DFT results

linear response in r2SCAN run on MnP-type platinum monogermanide finished: r2SCAN electron-phonon coupling strength = 0.37
r2SCAN+U run on Mg3MnO4 (I4/mmm) (remark: without scattering by spins) finished: a-axis lattice thermal conductivity κ_lat at room temperature (r2SCAN+U, phonon BTE) = 20.42 W/(m·K), r2SCAN+U phonon thermal conductivity in the b direction at room temperature from the Boltzmann transport equation = 20.42 W/(m·K), κph ∥ c (300 K, BTE, r2SCAN with Hubbard U) = 19.60 W/(m·K), lattice thermal conductivity along the most conductive direction at room temperature (BTE, r2SCAN+U) = 20.42 W/(m·K), orientation-averaged κph at room temperature with all elements monoisotopic (Boltzmann transport, r2SCAN with a Hubbard U correction) = 20.59 W/(m·K)